Crystal  Space group  Case  Functional  Remark  Result
Pd2In3  P-3m1, no. 164  (0001)-oriented single crystal, current in the (0001) plane at 90° to [11-20], completely diffuse boundary scattering at the surfaces  r²SCAN + a Boltzmann size-effect model  not checked against measurements; its bulk resistivity comes from a calculation that missed its lab check  square-wire resistivity at 295 K and 5 nm linewidth 28.5 μΩ cm; square-wire resistivity at 295 K and 10 nm linewidth 18.2 μΩ cm; square-wire resistivity at 295 K and 20 nm linewidth 12.8 μΩ cm
LiPt7  Fm-3m, no. 225  (110)-oriented single crystal, current in the (110) plane at 90° to [1-10], completely diffuse boundary scattering at the surfaces  r²SCAN + a Boltzmann size-effect model  not checked against measurements; its bulk resistivity comes from a calculation that missed its lab check  square-wire resistivity at 295 K and 5 nm linewidth 24.8 μΩ cm; square-wire resistivity at 295 K and 10 nm linewidth 17.9 μΩ cm; square-wire resistivity at 295 K and 20 nm linewidth 14.4 μΩ cm
L12 TiRh3  -  orientation-averaged, single crystal, diffuse surface scattering (p = 0)  r²SCAN + SOC + a Boltzmann size-effect model  not checked against measurements; its bulk resistivity comes from a calculation that missed its lab check  square-wire resistivity at 295 K and 5 nm linewidth 27.0 μΩ cm; square-wire resistivity at 295 K and 10 nm linewidth 19.6 μΩ cm; square-wire resistivity at 295 K and 20 nm linewidth 15.8 μΩ cm; square-wire resistivity at 295 K and 50 nm linewidth 13.6 μΩ cm
cubic Laves phase Al2Lu  Fd-3m  averaged over orientations, single crystal with fully diffuse surfaces  RPBE + a Boltzmann size-effect model  not checked against measurements; its bulk resistivity comes from a calculation that missed its lab check  square-wire resistivity at 295 K and 5 nm linewidth 51.7 μΩ cm; square-wire resistivity at 295 K and 10 nm linewidth 37.1 μΩ cm; square-wire resistivity at 295 K and 20 nm linewidth 29.8 μΩ cm; square-wire resistivity at 295 K and 50 nm linewidth 25.6 μΩ cm
Au2Be  I4/mmm  (110) top surface, current along [1-10], single crystal with fully diffuse surfaces  r²SCAN + a Boltzmann size-effect model  not checked against measurements; its bulk resistivity comes from a calculation that missed its lab check  square-wire resistivity at 295 K and 5 nm linewidth 25.5 μΩ cm; square-wire resistivity at 295 K and 10 nm linewidth 16.4 μΩ cm; square-wire resistivity at 295 K and 20 nm linewidth 12.0 μΩ cm
MgAg2Zn  Fm-3m, no. 225  orientation-averaged, single crystal, diffuse surface scattering (p = 0)  r²SCAN + SOC + a Boltzmann size-effect model  not checked against measurements; its bulk resistivity comes from a calculation that missed its lab check  square-wire resistivity at 295 K and 5 nm linewidth 22.0 μΩ cm; square-wire resistivity at 295 K and 10 nm linewidth 13.4 μΩ cm; square-wire resistivity at 295 K and 20 nm linewidth 9.01 μΩ cm; square-wire resistivity at 295 K and 50 nm linewidth 6.38 μΩ cm
cubic Laves phase HfMo2  -  monocrystalline with (110) top facet, current flow along [1-10], zero surface specularity  r²SCAN + a Boltzmann size-effect model  not checked against measurements; its bulk resistivity comes from a calculation that missed its lab check  square-wire resistivity at 295 K and 5 nm linewidth 32.4 μΩ cm; square-wire resistivity at 295 K and 10 nm linewidth 22.5 μΩ cm; square-wire resistivity at 295 K and 20 nm linewidth 17.2 μΩ cm
AuCu3-type ScPd3  -  orientation-averaged, single crystal, diffuse surface scattering (p = 0)  PBEsol + a Boltzmann size-effect model  not checked against measurements; its bulk resistivity comes from a calculation that missed its lab check  square-wire resistivity at 295 K and 5 nm linewidth 38.2 μΩ cm; square-wire resistivity at 295 K and 10 nm linewidth 25.5 μΩ cm; square-wire resistivity at 295 K and 20 nm linewidth 18.6 μΩ cm; square-wire resistivity at 295 K and 50 nm linewidth 14.3 μΩ cm
beta′-MgAg  -  monocrystalline with (001) top facet, current flow along [100], zero surface specularity  r²SCAN + a Boltzmann size-effect model  not checked against measurements; its bulk resistivity comes from a calculation that missed its lab check  square-wire resistivity at 295 K and 5 nm linewidth 17.7 μΩ cm; square-wire resistivity at 295 K and 10 nm linewidth 10.9 μΩ cm; square-wire resistivity at 295 K and 20 nm linewidth 7.44 μΩ cm
Pt5AgSi  P4/mmm, no. 123  (110)-oriented single crystal, current in the (110) plane at 90° to [1-10], completely diffuse boundary scattering at the surfaces  r²SCAN + a Boltzmann size-effect model  not checked against measurements; its bulk resistivity comes from a calculation that missed its lab check  square-wire resistivity at 295 K and 5 nm linewidth 31.1 μΩ cm; square-wire resistivity at 295 K and 10 nm linewidth 23.2 μΩ cm; square-wire resistivity at 295 K and 20 nm linewidth 19.1 μΩ cm
half-Heusler MgNiSb  -  monocrystalline with (111) top facet, current flow along [10-1], zero surface specularity  r²SCAN + a Boltzmann size-effect model  not checked against measurements; its bulk resistivity comes from a calculation that missed its lab check  square-wire resistivity at 295 K and 5 nm linewidth 32.0 μΩ cm; square-wire resistivity at 295 K and 10 nm linewidth 20.0 μΩ cm; square-wire resistivity at 295 K and 20 nm linewidth 14.0 μΩ cm
Li2PdGa  F-43m, no. 216  monocrystalline with (001) top facet, current flow along [110], zero surface specularity  r²SCAN + a Boltzmann size-effect model  not checked against measurements; its bulk resistivity comes from a calculation that missed its lab check  square-wire resistivity at 295 K and 5 nm linewidth 24.9 μΩ cm; square-wire resistivity at 295 K and 10 nm linewidth 16.5 μΩ cm; square-wire resistivity at 295 K and 20 nm linewidth 12.4 μΩ cm